## C6H8N2 [P21/c]
DSH results
theoretical minimum direct band gap: 6.308 eV